Compound, Space group, Case, Method, Remark, Result
an O vacancy holding one H in amorphous InGaZnO4 (cooled at 3 K/ps), -, mean over 3 sites with 1 In + 1 Ga + 2 Zn around the site, HSE06, "a learned potential made the glass; not checked against measurements; leaves out levels buried in the valence band; some of its traps are shallow in r2SCAN, and may ionise in a larger cell", "occupied defect Kohn–Sham eigenvalue relative to the CBM, charge -1 -0.84 eV"
monoclinic HfO2, -, "interstitial molybdenum, M_tot = 1 μ_B at q = +5, M_tot = 2 μ_B at q = +4", DD-r2SCAN, the spin is unsure; an unsure charge correction, total mass-weighted distortion ΔQ (+5/+4) 1.96 amu^½ Å; largest single-atom relaxation between charge states +5 and +4 0.10 Å
amorphous InGaO_x (In/Ga = 1/1), -, "O atom (bonded to 2 In and 1 Ga; 3.12 Å from the defect) at interstitial H (charge -1; as H on metal; nearest metals Ga at 1.6 Å, Ga at 2.0 Å, Ga at 2.8 Å, In at 3.2 Å and In at 3.2 Å)", HSE06 on r2SCAN geometries, such values missed their lab check; a learned potential made the glass; usually not the lowest form at this charge, ¹⁷O C_Q 6.28 MHz
(100)-cut slab of alpha-PbO2-type TiO2 (Pbcn) with 2 cationic layers and vacuum on both sides, -, "4.5 x 5.5 x 4.9 Å reference cell for hkl, uncovered surfaces", LDA on r2SCAN+rVV10 geometries, "not checked against measurements; the film left that phase as it relaxed, and what it became depends on the search; these methods wrongly put other TiO2 phases below rutile", relative energy E_rel (bulk P42/mnm rutile = 0) 1157.5 meV per cation
amorphous InGaO_x (In/Ga = 1/2), -, "O atom (bonded to 2 In and 2 Ga at 1.89 to 2.24 Å), quenched sample no. 2, free of defects", r2SCAN, "such values missed their lab check; a learned potential made the glass; the sign means little, as η is near 1", ¹⁷O C_Q 2.40 MHz; EFG asymmetry parameter η 0.92
c-Si, -, "interstitial iron paired with tin at a substitutional site, charge +1, spin 3/2, about C2v symmetry, nucleus: Si with 4 Si at 2.33 to 2.36 Å, 4.8 Å from the atom with the most spin, mean of 2 alike", DD-PBE0 on HSE06 geometries, the isotropic part lacks core polarization, isotropic ²⁹Si hyperfine parameter A_iso -1.71 MHz; A_dip(²⁹Si) (A∥ = A_iso + 2A_dip) -0.97 MHz
gaseous RuCpH, -, name: (cyclopentadienyl)hydridoruthenium, B2GP-PLYP-D3(BJ)//ωB97X-D3(BJ), not checked against measurements, ionisation energy (vertical) 7.44 eV; adiabatic ionization energy (AIE) 7.15 eV
"surface reaction CH2C_ads → CHC_ads + H_ads on NiAl(110), Al/Ni termination", -, -, r2SCAN+rVV10//rev-vdW-DF2, the same calculation in rev-vdW-DF2 missed its lab check, Ea from the adsorbed reactant 0.83 eV
short-circuited Mo(110)/Pca2_1-Hf0.5Zr0.5O2(001)/Mo(110) heterostructure, -, "8 cation planes thick, ordered alloy, bcc Mo strained to fit the film, abrupt single-domain model, polarization counted from cubic fluorite, with 1/2 O added and 1/2 H added for each outermost cation at its top interface, polarized toward the top interface, at the interface that the polarization points away from", r2SCAN+rVV10, not checked against measurements, distance between the film's outermost cation plane and the first electrode plane 2.79 Å; corrugation of the electrode plane nearest the film 0.27 Å; Bader charge per unit area of the electrode half nearer the interface 3.04 e/nm²; average Bader charge of the film's outermost O atoms -1.24 e; largest outward offset of the film's O from its terminal cation layer 1.48 Å
ZnTe, F-43m, "perfect 60° dislocation, Burgers vector 1/2⟨110⟩, line along ⟨110⟩, glide plane (111), core structure: glide set, with a 5/7 ring and a single period, dipole array with cores 21 Å apart", r2SCAN, not checked against measurements, "lower bound of the signed atomic volume change (Voronoi, vs. bulk) at the zinc core -6.2 %; maximum change in atomic Voronoi volume relative to bulk at the Zn core 14.1 %"
"rearranged form of hydroxylated hexagonal La2O3(0001), with OH, after adsorbing 6.7 HF per nm²", -, "removal of one surface atom as H2O(g), 1.20 nm² cell", rev-vdW-DF2//r2SCAN+rVV10, "not checked against measurements; a rebuilt layer, which a real surface needn't reach; an upper bound", "energy of removal at the most favourable site found, using surface ligands where any are needed 1.12 eV"
bromine–strontium neutral-atom pair in isolation, -, "lowest-lying state found, central collision (b = 0), energy in the centre-of-mass frame", scalar-relativistic Hartree-Fock, not checked against measurements, minimum internuclear distance at a collision energy of 1 eV 2.087 Å; minimum internuclear distance at a collision energy of 3 eV 1.994 Å; minimum internuclear distance at a collision energy of 10 eV 1.792 Å; minimum internuclear distance at a collision energy of 30 eV 1.518 Å; minimum internuclear distance at a collision energy of 100 eV 1.167 Å; minimum internuclear distance at a collision energy of 300 eV 0.878 Å